First-principles data

When As on Si's site next to a vacancy of C in 4H-SiC (space group P63mc) (on the hexagonal site of Si and the quasi-cubic site of C, net spin 0 μB at charge +3 and 1 μB at charge +2) is calculated with DD-r2SCAN (remark: the pair isn't bound at some charges; such barriers missed their lab check, and real ones can be far lower), the electron capture barrier from Marcus theory (initial charge state +3) is 2.15 eV, the classical hole trapping barrier from configuration-coordinate potential energy curves, defect charge +2 before capture is 0.05 eV and the ΔE_b for h⁺ capture (Marcus), initial charge state +2 is 0.04 eV.